Simulation summary

PBEsol on r²SCAN geometries run on gallium nitride (GaN) (space group P63mc), substitutional B on the Ga site at the (10-10) IDB*, net charge 0 e (remark: not checked against measurements) finished: ΔE_seg (site adjacent to the fault plane, nearest position, negative = segregation favored) = -0.162 eV
RPBE on r²SCAN geometries run on scandium trialuminide (Al3Sc) (space group Pm-3m), Mn replacing Sc at the coherent twin interface with (111) twin plane (remark: not checked against measurements; the reference site may not be converged) finished: ΔE_seg (site adjacent to the fault plane, nearest position, negative = segregation favored) = -0.008 eV, ΔE_seg (most favorable site near the fault, negative = segregation favored) = -0.091 eV
RPBE on rescaled rev-vdW-DF2 geometries run on one Ru atom filling a single Al vacancy in the top atomic layer of the Al-terminated (100) facet of RuAl (remark: the same calculation in rev-vdW-DF2 missed its lab check on pure metals; magnetic, but relaxed without spin; reference state: magnetic, but relaxed without spin) finished: segregation energy E_seg with respect to the same type of site at a depth of 5.8 Å (negative if this site is favoured) = 0.42 eV
r2SCAN run on titanium nitride (TiN) (space group Fm-3m), nitrogen monovacancy at a (111) CTB (coherent twin boundary) centered on a cation layer (remark: not checked against measurements) finished: ΔE_seg (site adjacent to the fault plane, nearest position, negative = segregation favored) = -0.093 eV
RPBE on r²SCAN geometries run on ruthenium (Ru) (space group P63/mmc), Cd replacing Ru at the coherent twin interface with (10-12) twin plane (remark: not checked against measurements; the reference site may not be converged) finished: E_seg at the tighter in-plane site of the fault, negative for binding = 0.151 eV, ΔE_seg (most favorable site near the fault, negative = segregation favored) = -0.639 eV
PBEsol on r²SCAN geometries run on iridium (Ir) (space group Fm-3m), Cd substituting for Ir at an intrinsic stacking fault (ISF) on (111) (remark: not checked against measurements) finished: ΔE_seg (site adjacent to the fault plane, nearest position, negative = segregation favored) = -0.296 eV
r²SCAN+rVV10 on rescaled rev-vdW-DF2 geometries run on substitutional Ru at the Si site 3.0 Å below the Co/Si-terminated CoSi(100) surface (remark: the same calculation in rev-vdW-DF2 missed its lab check on pure metals; the slab may have a lower magnetic state) finished: segregation energy E_seg with respect to the same type of site at a depth of 4.4 Å (negative if this site is favoured) = -0.09 eV
HSE06 on r²SCAN geometries run on InN (space group P63mc), Mn on In's site at the I2 stacking fault on (0001), charge -1 (remark: not checked against measurements) finished: dopant segregation energy at the site closest to the fault plane, taken from the side of the polar fault with the lower dopant energy, negative values meaning segregation is favored = 0.073 eV, dopant segregation energy at the most favorable site near the fault, taken from the side of the polar fault with the lower dopant energy, negative values meaning segregation is favored = -0.018 eV
RPBE on rescaled r²SCAN geometries (VASP) run on Au (space group Fm-3m), Ag on Au's site at the intrinsic stacking fault on (111) (remark: not checked against measurements) finished: ΔE_seg (site adjacent to the fault plane, nearest position, negative = segregation favored) = 0.000 eV, ΔE_seg (most favorable site near the fault, negative = segregation favored) = -0.001 eV
r²SCAN (VASP) run on gallium arsenide (GaAs) (space group F-43m), N_As at the (110) APB, with an in-plane translation away from the ideal structure, q = 0 (remark: not checked against measurements; the reference site may not be converged) finished: ΔE_seg (site adjacent to the fault plane, nearest position, negative = segregation favored) = 0.384 eV, ΔE_seg (most favorable site near the fault, negative = segregation favored) = -0.190 eV
r²SCAN+rVV10 on rescaled rev-vdW-DF2 geometries run on substitutional Mg atom in the top layer of Ti(0001) (remark: the same calculation in rev-vdW-DF2 missed its lab check on pure metals; magnetic, but relaxed without spin; run without spin, though it may be magnetic; reference state: magnetic, but relaxed without spin) finished: segregation energy E_seg with respect to the same type of site at a depth of 4.5 Å (negative if this site is favoured) = -0.95 eV
RPBE on r²SCAN geometries run on copper (Cu) (space group Fm-3m), tantalum on the copper sublattice at the γus configuration for (111) slip by 1/6[11-2] (remark: not checked against measurements) finished: ΔE_seg (site adjacent to the fault plane, nearest position, negative = segregation favored) = -0.030 eV
RPBE on rescaled rev-vdW-DF2 geometries run on substitutional Hf on one Si site 2.7 Å below the Si-terminated IrSi(011) surface, indices refer to a cell with b < a < c (remark: the same calculation in rev-vdW-DF2 missed its lab check on pure metals; a whole plane shifted sideways, so it may depend on the slab's size; reference state: a whole plane shifted sideways, so it may depend on the slab's size) finished: segregation energy E_seg with respect to the same type of site at a depth of 4.5 Å (negative if this site is favoured) = -0.52 eV
HSE06 on r²SCAN geometries run on BN (space group F-43m), Sb on B's site at the coherent twin boundary on (111), a rotation twin, charge 0 (remark: not checked against measurements) finished: ΔE_seg (site adjacent to the fault plane, nearest position, negative = segregation favored) = -0.051 eV, ΔE_seg (most favorable site near the fault, negative = segregation favored) = -0.421 eV
r²SCAN+rVV10 on rescaled rev-vdW-DF2 geometries run on NbSi2(10-12) slab with one P atom substituted at the Nb site 1.2 Å below its Si-terminated surface, phosphorus relaxes away from the ideal site (remark: the same calculation in rev-vdW-DF2 missed its lab check on pure metals; reference state: metastable, as a structure with a displaced host atom lies lower) finished: segregation energy E_seg with respect to the same type of site at a depth of 4.1 Å (negative if this site is favoured) = -2.09 eV
PBEsol on r²SCAN geometries run on gallium antimonide (GaSb) (space group F-43m), Sn substituting for Ga at an intrinsic stacking fault (ISF) on (111), net charge +1 e (remark: not checked against measurements) finished: dopant segregation energy at the site closest to the fault plane, taken from the side of the polar fault with the lower dopant energy, negative values meaning segregation is favored = -0.030 eV
r2SCAN run on cadmium telluride (CdTe) (space group F-43m), Al replacing Cd at the coherent twin interface with (111) twin plane, twinned by rotation, not reflection, net charge +1 (remark: not checked against measurements) finished: dopant segregation energy at the site closest to the fault plane, taken from the side of the polar fault with the lower dopant energy, negative values meaning segregation is favored = 0.013 eV, dopant segregation energy at the most favorable site near the fault, taken from the side of the polar fault with the lower dopant energy, negative values meaning segregation is favored = -0.003 eV
r2SCAN run on Rh (space group Fm-3m), W on Rh's site at the intrinsic stacking fault on (111) (remark: not checked against measurements) finished: ΔE_seg (site adjacent to the fault plane, nearest position, negative = segregation favored) = -0.161 eV
r²SCAN (VASP) run on silicon carbide (SiC) (space group F-43m), interstitial Na atom at an intrinsic stacking fault (ISF) on (111), net charge +1 e (remark: not checked against measurements; uncertain by about 0.01 eV from the potential step across the fault) finished: minimum segregation energy over sites in the planar fault, for the side of the polar fault on which the defect has the lower energy, negative if bound to the fault = -1.330 eV
r2SCAN run on platinum (Pt) (space group Fm-3m), Os substituting for Pt at an intrinsic stacking fault (ISF) on (111) (remark: not checked against measurements) finished: ΔE_seg (site adjacent to the fault plane, nearest position, negative = segregation favored) = 0.009 eV, ΔE_seg (most favorable site near the fault, negative = segregation favored) = -0.028 eV
BEEF-vdW on rescaled rev-vdW-DF2 geometries run on P in place of one Ni atom 1.4 Å below the Al-terminated NiAl(100) surface (remark: the same calculation in rev-vdW-DF2 missed its lab check on pure metals; metastable, as the impurity lies over 1 eV lower away from the site) finished: segregation energy E_seg with respect to the same type of site at a depth of 4.3 Å (negative if this site is favoured) = -0.53 eV
HSE06 on r²SCAN geometries (VASP) run on AlSb (space group F-43m), Sn on Al's site at the intrinsic stacking fault on (111), charge +1 (remark: not checked against measurements; uncertain by about 0.005 eV from the potential step across the fault) finished: dopant segregation energy at the site closest to the fault plane, taken from the side of the polar fault with the lower dopant energy, negative values meaning segregation is favored = -0.004 eV, dopant segregation energy at the most favorable site near the fault, taken from the side of the polar fault with the lower dopant energy, negative values meaning segregation is favored = -0.005 eV
r2SCAN run on niobium (Nb) (space group Im-3m), Rh replacing Nb at the coherent twin interface with (112) twin plane, after in-plane rigid-body translation from the ideal configuration (remark: not checked against measurements) finished: ΔE_seg (site adjacent to the fault plane, nearest position, negative = segregation favored) = 0.104 eV
PBEsol on rescaled r²SCAN geometries (VASP) run on silver (Ag) (space group Fm-3m), In substituting for Ag at an intrinsic stacking fault (ISF) on (111) (remark: not checked against measurements) finished: ΔE_seg (site adjacent to the fault plane, nearest position, negative = segregation favored) = -0.040 eV
r²SCAN+rVV10 on rescaled rev-vdW-DF2 geometries run on one S atom filling a single Al vacancy in the top atomic layer of the Al-terminated (110) facet of Al3Ti (remark: the same calculation in rev-vdW-DF2 missed its lab check on pure metals; reference state: not fully relaxed) finished: segregation energy E_seg with respect to the same type of site at a depth of 5.4 Å (negative if this site is favoured) = -1.40 eV
r2SCAN run on tungsten (W) (space group Im-3m), Cu replacing W at the coherent twin interface with (112) twin plane (remark: not checked against measurements) finished: ΔE_seg (site adjacent to the fault plane, nearest position, negative = segregation favored) = 0.007 eV, ΔE_seg (most favorable site near the fault, negative = segregation favored) = -0.537 eV
r²SCAN+rVV10 on rescaled rev-vdW-DF2 geometries run on substitutional Co atom in the top layer of Al(111) (remark: the same calculation in rev-vdW-DF2 missed its lab check on pure metals; a lower magnetic state may have been missed; reference state: a lower magnetic state may have been missed) finished: segregation energy E_seg with respect to the same type of site at a depth of 4.7 Å (negative if this site is favoured) = 0.28 eV
PBEsol on r²SCAN geometries run on indium arsenide (InAs) (space group F-43m), Y replacing In at the coherent twin interface with (111) twin plane, twinned by rotation, not reflection, net charge 0 (remark: not checked against measurements) finished: ΔE_seg (site adjacent to the fault plane, nearest position, negative = segregation favored) = -0.065 eV
PBEsol on r²SCAN geometries run on Mo (space group Im-3m), Cu on Mo's site at the top of the slip by 1/2[1-11] on (110) (remark: not checked against measurements) finished: ΔE_seg (site adjacent to the fault plane, nearest position, negative = segregation favored) = -0.678 eV
HSE06 on r²SCAN geometries (VASP) run on gallium phosphide (GaP) (space group F-43m), Ge substituting for Ga at an intrinsic stacking fault (ISF) on (111), net charge +1 e (remark: not checked against measurements; uncertain by about 0.005 eV from the potential step across the fault) finished: dopant segregation energy at the site closest to the fault plane, taken from the side of the polar fault with the lower dopant energy, negative values meaning segregation is favored = 0.002 eV, dopant segregation energy at the most favorable site near the fault, taken from the side of the polar fault with the lower dopant energy, negative values meaning segregation is favored = -0.005 eV
r2SCAN run on rhodium aluminide (RhAl) (space group Pm-3m), Mg_Rh at the (110) APB, R = 1/2[1-11], after in-plane sliding away from the ideal structure (remark: not checked against measurements) finished: ΔE_seg (site adjacent to the fault plane, nearest position, negative = segregation favored) = -1.201 eV
r2SCAN run on aluminum nitride (AlN) (space group P63mc), Mn solute atom at an Al lattice site near the I2 SF on (0001), net charge -1 e (remark: not checked against measurements) finished: dopant segregation energy at the site closest to the fault plane, taken from the side of the polar fault with the lower dopant energy, negative values meaning segregation is favored = 0.063 eV, dopant segregation energy at the most favorable site near the fault, taken from the side of the polar fault with the lower dopant energy, negative values meaning segregation is favored = -0.047 eV